First-principles data

Q: What does DFT (PBEsol) give for Ag₂HgSnTe₄ (I4̄2m)?
A: The lowest optical phonon at the zone centre (negative if imaginary) is 24.26 cm⁻¹.

Q: What does MACE-MPA-0 (machine-learned potential) give for AgNi₂Ta (I4/mmm)?
A: The formation energy is 0.01 eV per atom.

Q: What does DFT (PBEsol) give for MgSrZn₂ (R3̄m)?
A: The formation energy is -0.13 eV per atom.

Task: estimate the PET-MAD-S 1.6 (machine-learned potential) result for As₂Ga₆PSb₃ (P3m1).
Answer: formation energy -0.30 eV per atom